First-principles data

Compound  Space group  System  Functional  Remark  Result
baddeleyite (ZrO<sub>2</sub>)  -  potassium interstitial (K<sub>i</sub>)  DD-RSH-CAM  a lower state may be missing; the carriers may be the host's own; this method missed its lab check on levels  zero-phonon line (ZPL) for hole capture at q = 0 5.53 eV; relaxation energy E<sub>rel</sub> (hole capture, initial charge 0) 0.77 eV; mean phonon energy ħω for hole capture at q = 0 73 meV; lower bound on the Huang–Rhys factor S for hole capture in charge state 0 10.6; classical barrier ΔE<sub>b</sub> for non-radiative hole capture in the 0 charge state 7.36 eV; free-to-bound emission peak (radiative hole capture, initial q = 0) 4.76 eV
In-Sn-Zn-O in the amorphous phase, cation composition In:Sn:Zn = 3:1:2  -  -  DFT-r2SCAN  a learned potential made the glass; not checked against measurements  proportion of In atoms with CN = 4 2 %; proportion of In atoms with CN = 5 36 %; proportion of In atoms with CN = 6 60 %; proportion of In atoms with CN = 7 2 %
Ni-Al compound NiAl  Pm-3m, cubic  under uniaxial strain perpendicular to (111), in-plane lattice parameters fixed  DFT-PBEsol  not checked against measurements; in r2SCAN an instability sets in before the peak  theoretical strength in uniaxial strain, taken at the first true-stress peak 27.7 GPa; engineering tensile strain at peak stress 27 %
CH<sub>2</sub>OH* ⟶ HCHO* + H* at the Al-terminated (110) facet of γ-phase TiAl  -  -  harmonic transition-state theory on rev-vdW-DF2  this method missed its lab check on barriers  200 °C forward rate constant, log10(k/s⁻¹) 9.1; 300 °C forward rate constant, log10(k/s⁻¹) 9.7; 400 °C forward rate constant, log10(k/s⁻¹) 10.1; log10 of the reverse rate coefficient in s⁻¹ per surface site at 300 °C, for unit coverages of the reacting species -3.2
indium gallium zinc oxide (InGaZnO<sub>4</sub>)  P2/m, monoclinic  oxygen self-interstitial adjacent to aluminum at the zinc position (O<sub>i</sub>–Al<sub>Zn</sub>), Ga and Zn ordered in rows, charge 0, spin 1/2, about C1 symmetry, nucleus: Al with 5 O at 1.79 to 1.87 Å, part of the defect, 1.79 Å from the atom with the most spin  DFT-HSE06  this charge is never the stable one; the isotropic part lacks core polarization  a<sub>iso</sub>(²⁷Al) -29.1 MHz; axial hyperfine coupling constant b of ²⁷Al with A∥ = a + 2b -0.88 MHz
zincblende BP  -  carbon at the boron position (C<sub>B</sub>), 1 × 10²⁰ cm⁻³ neutral defects, each with 1 unpaired spin  r²SCAN + T-matrix and Boltzmann transport  this method missed its lab check; leaves out scattering by the defect's spin or reorientation; sensitive to a small gap between the defect's levels  drop in κ<sub>lat</sub> at T = 300 K 14 %; added lattice thermal resistivity Δ(1/κ<sub>L</sub>) at 300 K 0.35 m K/kW
reaction Mo(Cp)* + O* → Mo* + cyclo[CH(O)CHCHCHCH]* on Mo(321)  -  -  optB88-vdW//rev-vdW-DF2  this method puts whole depositions too far uphill  reaction energy for separately adsorbed reactants and products 1.59 eV
atomic H adsorbed on hydroxylated MgO(111), with 13.1 bridging OH per nm²  -  adsorbate density 1.09 nm^-2  r²SCAN+rVV10  the program warned about an electronic state; a self-trapped state could be lower; the gap nearly closes, so it's sensitive to the cell and method  shortest H-O bond length between adsorbate and surface 0.99 angstrom
initially bare Ge(100), with buckled dimers (p(2×2)), after adsorbing 6.3 HCl per nm²  -  removal of one surface atom as GeHCl2(g), 1.28 nm² cell  rev-vdW-DF2//r²SCAN+rVV10  not checked against measurements; a rebuilt layer, which a real surface needn't reach; an upper bound  minimum removal energy over the sites sampled, any ligands coming from the surface 2.39 eV
P42/nmc tetragonal ZrO<sub>2</sub>, In on 6.25% of cation sites, compensating O vacancies on 1.56% of O sites  -  epitaxially strained to the (001) plane of the polar phase at -2% biaxial strain, in its own lowest-energy orientation, single Zr<sub>30</sub>In<sub>2</sub>O<sub>63</sub> SQS  r²SCAN+rVV10  not checked against measurements  smallest pseudocubic lattice constant 4.968 angstrom; intermediate pseudo-cubic cell parameter 5.126 angstrom; longest pseudocubic lattice parameter 5.164 angstrom
rock-salt NbC  Fm-3m  (001) top surface, current in that plane and perpendicular to [110], single crystal with fully diffuse surfaces  r²SCAN + a Boltzmann size-effect model  not checked against measurements; its bulk resistivity comes from a calculation that missed its lab check  295 K resistivity of a square nanowire, 5 nm × 5 nm cross-section 38.3 μΩ-cm; 295 K resistivity of a square nanowire, 10 nm × 10 nm cross-section 30.9 μΩ-cm; 295 K resistivity of a square nanowire, 20 nm × 20 nm cross-section 27.6 μΩ-cm
a 6-atom Ag cluster on Cu(100)  -  lowest heaped or upright form  r²SCAN+rVV10  -  shortest Ag-Ag bond length in the cluster 2.71 angstrom; shortest distance to a surface Cu atom 2.53 angstrom; cluster net charge from Bader analysis -0.27 e; total Hirshfeld spin moment of the cluster 0.0 μ_B; cluster adhesion energy referenced to the unrelaxed gas-phase cluster in its supported shape (positive means bound) 9.53 eV
gaseous Mo(acac)2  -  name: bis(acetylacetonato)molybdenum  B2GP-PLYP-D3(BJ)//ωB97X-D3(BJ)  not checked against measurements  vertical ionization energy 6.50 eV; IP_ad 5.88 eV; EA_vert 0.05 eV
tetragonal HfO<sub>2</sub>  -  hydrogen at the oxygen position (H<sub>O</sub>)  DFT-r2SCAN  this charge state isn't settled  d<sub>min</sub>(H–Hf), q = -5 1.92 angstrom; H displacement from the ideal lattice site, charge state -5 1.23 angstrom
vacancy on an O site in a stack of m-ZrO<sub>2</sub>(010) with TiN(001) electrodes on both sides  -  2.0 Å from the outermost atomic plane of the electrode at interface 2, coordinated by 1 Ti and 2 Zr, 9.2×10¹³ cm⁻²  DFT-r2SCAN  one site in one model; includes a wider rearrangement of the stack; only its sign was checked against measurements  shift in electron barrier height (positive if the EWF increases) 0.10 eV
zirconium nitride (ZrN)  Fm-3m, cubic  unsupported 0.92-nm-thick nanosheet with (100) faces, made, number of atomic layers N = 4  DFT-r2SCAN  -  relaxed interlayer distance between layers 1 and 2 from the top 2.249 angstrom; relaxed interlayer distance between layers 2 and 3 from the top 2.298 angstrom; relaxed interlayer distance between layers 3 and 4 from the top 2.249 angstrom